DFT results

| Formula | Space group | System | Method | Remark | Substitution energy [eV] |
|---|---|---|---|---|---|
| cubic ordered Mg0.25Hg0.75S | P-43m | copper replacing magnesium, 1 in every 4 substituted | PBEsol+D3(BJ) | doubtful: it includes the strain energy of another functional's geometry | 2.82 |
| tetragonal CsNaSe | P4/nmm | cadmium replacing sodium, 1 in every 8 substituted | DFT-PBEsol | - | 1.78 |
| monoclinic Sn3GeSi2 | Cm | indium replacing tin (site 2 of 6), 1 in every 18 substituted | PET-MAD-S 1.6 (machine-learned potential) | - | 0.06 |
| tetragonal Ba2RuRhGe2 | P-4m2 | nickel replacing rhodium, 1 in every 4 substituted | WC | doubtful: it includes the strain energy of another functional's geometry | 0.85 |
| Mg5Y3 | Cmmm | Li substituting for Mg (site 3 of 3), 1 in 20 | SevenNet-l3i5 (machine-learned potential) | - | 0.45 |
| tetragonal RuRhCoAl3 | P4mm | zinc replacing aluminum (next to 4 Rh and 4 Ru), 1 in every 12 substituted | PET-MAD-S 1.6 (machine-learned potential) | - | 1.50 |
| Sr2Ag4ZnAl3 | P-4m2 | Tl substituting for Al (4-fold site), 1 in 12 | DFT-r2SCAN | - | 0.20 |
| hexagonal Hf5Ge3 | P63/mcm | silver replacing hafnium (8-fold site), 1 in every 20 substituted | DFT-PBEsol | - | 1.90 |
| Mg2Pd4In3 | P-3m1 | Au substituting for Pd (14-fold site), 1 in 16 | r²SCAN+rVV10 | - | 0.44 |
| pyrite-type palladium(II) fluoride | - | indium replacing palladium, 1 in every 8 substituted | rMS-RPBEl | doubtful: it includes the strain energy of another functional's geometry | -4.12 |
| tetragonal HfSiC2 | P-4m2 | gallium replacing silicon, 1 in every 8 substituted | r²SCAN+SOC | doubtful: it includes the strain energy of another functional's geometry | 0.96 |
| monoclinic Sr3Ga2GeSi | C2 | antimony replacing germanium, 1 in every 5 substituted | DFT-HSE06 | - | -0.49 |
| cubic Rb2LiCdF6 | Fm-3m | potassium replacing lithium, 1 in every 4 substituted | r²SCAN+D4 | - | 1.54 |
| SnSiGe2 | P-4m2 | Al substituting for Si (site 1 of 2), 1 in 8 | r²SCAN+SOC | doubtful: it includes the strain energy of another functional's geometry | 0.10 |
| Ti2GaC MAX phase | P63/mmc | Si substituting for Ga, 1 in 8 | DFT-r2SCAN | - | -0.15 |
| monoclinic Zr2TiGa2 | C2/m | molybdenum replacing titanium, 1 in every 7 substituted | DFT-HSE06 | - | 0.63 |